{"formula": "(101)-oriented alpha-cristobalite SiO₂ with a silanol number of 4.9 OH/nm2 (all single silanols)", "case": "reaction O-SiHCl2* + NH3 → O-SiCl2(NH2)* + H2 (co-reactant's ligand exchange; following O-H* + SiHCl3 → O-SiHCl2* + HCl; the grafted Si is bonded to one O of the surface), periodic cell with a 1.63 nm² cross section", "xc": "transition-state theory on rev-vdW-DF2//r²SCAN+rVV10", "remark": "r2SCAN+rVV10 missed its lab check on barriers", "log_10 k(300 °C) for barrier crossing by the adsorbed reactant (k in s⁻¹)": 1.6, "log_10 k(400 °C) for barrier crossing by the adsorbed reactant (k in s⁻¹)": 3.1}